Task: estimate the ωB97M-V/SMD//B3LYP-D4 result for Int-2 in the breaking of the silicon–nitrogen bond of Si(NHSiH3)(OH)2–NHSiH3 (cluster model for silicon nitride) by aqueous HF with H3O⁺ (3 further explicit waters, etchant at 1 mol/L, its parts already together, associative path; at this point: adduct).
Answer: Si–F Wiberg index for the newly created bond 0.48